oxygen-vacancy–sulfur complex near the interface of an amorphous HfO₂ film on amorphous In₂O₃, 2.4 Å from interface 1 on the amorphous In₂O₃ side by DFT-HSE06 (remark: one site in one model; one charge is only metastable; the glass itself may hold the carrier; includes a wider rearrangement of the stack; its depth differs with its charge; this method missed its lab check) => Fermi level above the amorphous In₂O₃ VBM at which charge states +4 and 0 have equal formation energy 2.12 eV, Fermi level above the amorphous In₂O₃ VBM at which charge states +2 and +1 have equal formation energy 2.83 eV